Calculated properties

Mo3ReS8 (space group Imm2), -0.5% biaxial strain in the (010) plane | vdW-DF | DOS within ~0.4 eV of EF 0.279 states/eV per atom | strain energy Es 0.505 meV/atom | mean in-plane stress σ∥ (positive = tensile) -0.809 GPa
wurtzite BAs (space group P63mc) | DFT-PBEsol | total energy per atom referenced to the zinc-blende (B3) structure 7.90 meV/atom
HgIn2S4 (space group I-4), at 2 GPa | DFT-PBE | calculated band gap Eg 1.2 eV; vs experiment: HgIn2S4 (spinel, Fd-3m) at ambient pressure: band gap = 2.0 eV
GeSiCSn (space group P3m1) | DFT-PBE | average volume per atom 19 Å^3/atom
ZrWTe8 (space group P422) | DFT-PBEsol | average volume per atom 29 Å^3/atom
Mg2CdZnO4 (space group P4/mmm), -3% biaxial strain in the (001) plane | SevenNet-l3i5 (machine-learned potential) | softest optical mode frequency at q = 0 (negative if unstable) -101.5 1/cm
ScGeSbTe4, freestanding sheet | PBE+D2 (remark: doubtful) | ionization potential 4.7 eV
TaVN2 (space group P-6m2), at 6 GPa | DFT (r2SCAN) | relative change in volume ΔV/V0 -1.673 %
2H-zinc sulfide | DFT-PBEsol | total (electronic + ionic) dielectric constant 9; vs experiment: ZnS (sphalerite, F-43m): static permittivity = 8.3 (at 10^12 Hz)
W2V2Ge3Si5 (space group Pm) | DFT (LDA) | DOS within ~0.4 eV of EF 0.328 states/eV per atom
Na3CaBiSe4 (space group P-43m) | DFT-PBEsol | total (electronic + ionic) dielectric constant 11
HfZr2Se6, freestanding sheet | hybrid DFT (HSE06) | ionization potential 5.9 eV